Task: estimate the GGA-PBEsol result for Zn3SSeTe (space group Cm, #8) (remark: without LO-TO splitting).
Answer: maximum zone-center phonon frequency (no LO-TO splitting) 303 cm⁻¹